Simulation summary

With PET-MAD-S 1.6 (machine-learned potential), we obtain for Sr2Pt4AgAs3 (P-4m2) (remark: without LO-TO splitting) a highest optical phonon frequency at Γ of 223 cm-1.
With GGA-PBEsol, we obtain for ZrGeO4 (Pmmm) an effective mass of electrons of 0.29 m0.
Calculations on Ba5SrLa2In8 (I4/mmm) (biaxially strained by -1% in the (100) plane) with HSE06 yield a N(E) within ~0.4 eV of EF of 0.535 states/eV per atom, an energy relative to the unstrained structure of 1.762 meV/atom and a mean in-plane stress (negative in compression) of -0.780 GPa.
Calculations on Ag5Zn4Al (P4/mmm) with HSE06 (remark: doubtful: it includes the strain energy of another functional's geometry) yield an E_form of -0.05 eV per atom.